PdCo2Pt5Ni2 (space group P2/m); HSE06 (remark: doubtful); formation enthalpy -0.40 eV per atom
Pb4SO3 (space group P-43m); MACE-MPA-0 (machine-learned potential); formation enthalpy -0.85 eV per atom
ZnY2Cu2 (space group P4/mbm); PET-OMat-S (machine-learned potential); formation enthalpy -0.29 eV per atom
BaMn2NP (space group Cmcm); r2SCAN-L (remark: not the ground state; doubtful: it includes the strain energy of another functional's geometry); formation enthalpy -0.50 eV per atom
NbV7C8 (space group P3m1); r2SCAN; formation enthalpy -0.07 eV per atom
TaMoWReSe8 (space group Pmm2); LDA; formation enthalpy -0.60 eV per atom
IrCu6 (space group R-3m); GAM (remark: doubtful: it includes the strain energy of another functional's geometry); formation enthalpy 0.07 eV per atom
CsAuHgS2 (space group Cmme); WC (remark: doubtful: it includes the strain energy of another functional's geometry); formation enthalpy -0.54 eV per atom
Co4In3Sn2Sb (space group P3m1); revTPSS (remark: doubtful: it includes the strain energy of another functional's geometry); formation enthalpy 0.06 eV per atom
Lu6O6SeS2 (space group P-31m); PBEsol; formation enthalpy -3.19 eV per atom
Sc4Ti2N (space group I4/mmm); PBEsol; formation enthalpy -0.18 eV per atom
InGaP2 (space group R3m), R3m order with 25% unlike pairs; SCAN+rVV10 (remark: doubtful: it includes the strain energy of another functional's geometry); formation enthalpy -0.34 eV per atom
CdZr3C2 (space group P6_3/mmc); r2SCAN; formation enthalpy -0.83 eV per atom
ordered Sr2InAu3Sn1.5Ge2.5 (space group Fmm2); MS1 (remark: doubtful: it includes the strain energy of another functional's geometry); formation enthalpy -0.58 eV per atom
SrPd3Ge (space group Imma); r2SCAN-L (remark: doubtful: it includes the strain energy of another functional's geometry); formation enthalpy -0.60 eV per atom
Hg2Li2SrP2 (space group R-3m); PBEsol; formation enthalpy -0.43 eV per atom